Simulation summary

With DFT (r2SCAN), we obtain for a Zn atom (bonded to 5 O; 2.42 Å from the defect) at an O vacancy (charge +2; the missing O was bonded to 1 In and 3 Zn; nearest metals Zn at 2.0 Å, In at 2.2 Å, Zn at 2.4 Å, Zn at 2.7 Å and Zn at 3.3 Å) in InGaZnO₄ (amorphous) (remark: not checked against measurements; a learned potential made the glass; includes a lasting rearrangement of the glass; without the cell's charged background, about 0.2 eV higher per unit of positive charge; with the core hole its sign may differ) an initial-state Zn 1s binding energy relative to the average for zinc in the defect-free film of 0.51 eV and an initial-state Zn 1s core-level binding energy shift relative to the same atom in the defect-free structure of 0.23 eV.